otherwise adsorbate-free Si(001)-(2×1), reaction AsH2* → AsH* + H* (decomposition of an adsorbed fragment; the group's H moves to a surface Si atom that is two bonds from its site, and its As atom bonds to a surface Si atom that is two bonds from its site) at the two atoms of one dimer (Si-AsH2 and Si-H), 2.36 nm² cell
functional: r2SCAN+rVV10
remark: a bare dimer is flat rather than buckled in some state
R(H-Si) in the transition-state geometry, new bond: 1.76 Å
R(As-Si) in the transition-state geometry, new bond: 5.40 Å
TS bond length of the As–H bond that is cleaved: 1.86 Å
lower bound on ν$_{imag}$ at the transition state: 954 cm-1